Calculated properties

| formula | space group | theory | result |
|---|---|---|---|
| Hf5ZnSb3 | P63/mcm | DFT (r2SCAN) | mean Bader charge (Hf) 1.15 e; mean Bader charge (Zn) -1.14 e; mean Bader charge (Sb) -1.54 e |
| tetragonal Hf₂NiRu | P4/mmm | DFT (r2SCAN) | mean Bader charge (Hf) 1.49 e; mean Bader charge (Ni) -1.33 e; mean Bader charge (Ru) -1.65 e |
| tetragonal Ag₂BeSnS₄ | I-42m | DFT (r2SCAN) | mean Bader charge (Ag) 0.43 e; mean Bader charge (Be) 1.68 e; mean Bader charge (Sn) 1.60 e; mean Bader charge (S) -1.04 e |
| rhombohedral AgCoSe₂ | R3m | DFT (r2SCAN) | mean Bader charge (Ag) 0.33 e; mean Bader charge (Co) 0.62 e; mean Bader charge (Se) -0.47 e |